Calculated properties

compound  symmetry  system  method  result
As3 In5 N2  R3m  at p = 3 GPa  DFT (r2SCAN)  wavenumber of the lowest-lying optical phonon at the Brillouin zone centre (negative if imaginary) 27.71 cm⁻¹
TaFe4Pd  F-43m  -  vdW-DF-cx  total magnetic moment per atom 1.22 μB/atom
Cd3 Se4 Te1 Zn2  Cm  at p = 2 GPa  DFT (PBEsol)  wavenumber of the lowest-lying optical phonon at the Brillouin zone centre (negative if imaginary) 33.24 cm⁻¹
Cd4 Hg1 S4 Se1  R3m  -  SG4  enthalpy of formation -0.46 eV/atom